Calculated properties

anatase TiO<sub>2</sub> (I4<sub>1</sub>/amd, #141), H–Y defect pair (H<sub>i</sub>–Y<sub>Ti</sub>), charge +1, spin 1/2, about Cs symmetry, nucleus: Ti with 6 O at 1.82 to 2.13 Å, 2.13 Å from the atom with the most spin by HSE06 (remark: a lower, rearranged state exists) -> net p spin on the atom (in its PAW sphere) -0.003 electrons, net d spin on the atom (in its PAW sphere) -0.019 electrons
wurtzite ZnO (P6<sub>3</sub>mc, #186), vacancy–Ag defect pair (Va<sub>Zn</sub>–Ag<sub>Zn</sub>), charge +1, spin 1, about C1 symmetry, nucleus: O with 3 Zn at 2.01 Å, with the most spin by HSE06 (remark: the ground state is unsure) -> net p spin on the atom (in its PAW sphere) 0.689 electrons
wurtzite AlN (P63mc), Na on Al's site, charge +2, spin 1, about C3v symmetry, nucleus: N with 3 Al at 1.91 Å and 1 Na at 2.28 Å, 3.58 Å from the atom with the most spin by HSE06 (remark: the ground state is unsure; may be spin-contaminated) -> net p spin on the atom (in its PAW sphere) -0.472 electrons
alpha-Al<sub>2</sub>O<sub>3</sub>, Ru interstitial defect, charge -1, spin 1/2, about C1 symmetry, nucleus: O with 4 Al at 1.88 to 2.11 Å and 1 Ru at 2.52 Å, 2.52 Å from the atom with the most spin by HSE06 (remark: this charge is never the stable one) -> net p spin on the atom (in its PAW sphere) 0.016 electrons
monoclinic HfO2 (P21/c), Ba on Hf's site next to a vacancy of O, charge -1, spin 1/2, on the O site with 3 Hf at a mean 2.08 Å, about C1 symmetry, nucleus: O with 4 Hf at 2.17 to 2.27 Å, 2.19 Å from the atom with the most spin by HSE06 -> net p spin on the atom (in its PAW sphere) 0.023 electrons
β-Ga2O3 (C2/m), F on O's site next to Fe on Ga's site, charge +1, spin 5/2, on the O site with 3 Ga at a mean 1.91 Å and the Ga site with 6 O at a mean 2.00 Å, about C1 symmetry, nucleus: O with 3 Ga at 1.89 to 2.05 Å and 1 Fe at 2.10 Å, 2.1 Å from the atom with the most spin by HSE06 -> net p spin on the atom (in its PAW sphere) 0.058 electrons
bixbyite In2O3 (Ia-3), Zn on In's site next to Zr on In's site, charge +1, spin 1/2, on the In site with 6 O at a mean 2.19 Å and the In site with 6 O at a mean 2.19 Å, about C1 symmetry, nucleus: O with 1 Zn at 2.05 Å and 3 In at 2.19 to 2.24 Å, 2.86 Å from the atom with the most spin by HSE06 -> net p spin on the atom (in its PAW sphere) 0.038 electrons
quartz-type GeO<sub>2</sub>, Mg at the Ge position, charge +2, spin 2, about C1 symmetry, nucleus: O with 1 Ge at 1.80 Å, with the most spin by HSE06 (remark: a lower, rearranged state exists; the ground state is unsure) -> net p spin on the atom (in its PAW sphere) 0.811 electrons
h-BN, Be–Al defect pair (Be<sub>B</sub>–Al<sub>B</sub>), at the measured lattice, charge +1, spin 1, about C1 symmetry, nucleus: N with 2 B at 1.42 Å and 1 Be at 1.55 Å, 2.54 Å from the atom with the most spin by HSE06 -> net p spin on the atom (in its PAW sphere) 0.098 electrons
beta-Si<sub>3</sub>N<sub>4</sub>, Mg–B defect pair (Mg<sub>Si</sub>–B<sub>Si</sub>), charge 0, spin 1/2, about C1 symmetry, nucleus: N with 1 N at 1.44 Å and 3 Si at 1.88 to 2.03 Å, 1.44 Å from the atom with the most spin by HSE06 -> net p spin on the atom (in its PAW sphere) 0.021 electrons
alpha-quartz SiO<sub>2</sub>, Zr–S defect pair (Zr<sub>Si</sub>–S<sub>O</sub>), charge -1, spin 1/2, about C1 symmetry, nucleus: O with 2 Si at 1.62 Å, 3.3 Å from the atom with the most spin by HSE06 -> net p spin on the atom (in its PAW sphere) 0.002 electrons
HfZrO4 (Pc), N on O's site next to Sc on Hf's site, polar orthorhombic phase, Hf and Zr in alternate (001) planes, charge +3, spin 1/2, on the O site with 2 Hf and 1 Zr at a mean 2.11 Å, about C1 symmetry, nucleus: N with 2 O at 1.34 to 1.35 Å, 1 Sc at 2.29 Å and 1 Hf at 2.30 Å, part of the defect and with the most spin by HSE06 -> net p spin on the atom (in its PAW sphere) 0.411 electrons